Calculated properties

| crystal | system | theory | remark | reaction energy (from the separated reactants to the product, at the best site found) [eV] |
|---|---|---|---|---|
| β-Si₃N₄(0001) terminated with 6.0 NH₂/nm² and 6.0 NH/nm² | etch step (*N)2SiF2 + HBr(g) → (*N)SiBrF2 + *NH (HBr breaking the Si-N back bond; once the site has reacted with 1 HF; the site also has a dative bond to *NH2), 1.50 nm² slab cell | RPBE//r²SCAN+rVV10 | not checked against measurements; other bonds change too | -0.76 |